an O dangling bond (backed by one Ge) with F in place of the O near the interface of GeO2 on Ge(001) (model 2), 4.3 Å into the amorphous GeO2 from interface 2
functional: r²SCAN
remark: one site in one model; not checked against measurements
passivation reaction energy (exothermic negative), exchanging atoms with F2 and O2 gas molecules, Fermi level at mid-gap of germanium: -2.07 eV